SevenNet-l3i5 (machine-learned potential) run on Ni7Ge (Fm-3m, No. 225) finished: cell volume per atom = 11 Å^3/atom
r2SCAN run on RbYbSe2 (R-3m, No. 166), -1% biaxial strain parallel to (0001) (remark: doubtful: two programs disagree under PBEsol) finished: cell volume per atom = 29 Å^3/atom
HSE06+D3 run on C6H6Al2F2O4 (P-1) finished: cell volume per atom = 11 Å^3/atom
rev-vdW-DF2 run on Ge3S4Te2 (P3m1), +1% biaxial strain in the (0001) plane finished: cell volume per atom = 23 Å^3/atom
PET-OMat-S (machine-learned potential) run on Ti6Si2BC (C2/m, No. 12) finished: cell volume per atom = 14 Å^3/atom
MACE-MPA-0 (machine-learned potential) run on HfZr2NbS8 (C222, No. 21) finished: cell volume per atom = 23 Å^3/atom
rev-vdW-DF2 run on LaPtPb2Si (I4mm, No. 107) finished: cell volume per atom = 25 Å^3/atom
PBEsol run on Co2PdFe4 (I4mm, No. 107) finished: cell volume per atom = 12 Å^3/atom
r2SCAN run on Cu2HgPbS4 (I-42m) finished: cell volume per atom = 22 Å^3/atom
MS0 run on AuPd3 (Cmmm, No. 65) finished: cell volume per atom = 15 Å^3/atom
TM run on MgFeSn (P4/nmm, No. 129), parallel magnetic moments finished: cell volume per atom = 18 Å^3/atom
r²SCAN+D3(BJ) run on C4H12F4O2Se2Sn2 (P-1, No. 2), P = 2 GPa finished: cell volume per atom = 11 Å^3/atom
PET-OMat-S (machine-learned potential) run on Ti2Co3Ni2Al3 (P4mm, No. 99) finished: cell volume per atom = 12 Å^3/atom
mBEEF run on LaLuMn2Al6 (Fm-3m) finished: cell volume per atom = 18 Å^3/atom
PBEsol run on NaRa2ReO6 (Fm-3m, No. 225) finished: cell volume per atom = 15 Å^3/atom
HSE06 run on Fr2NiH4 (I4/mmm), at 3 GPa finished: cell volume per atom = 21 Å^3/atom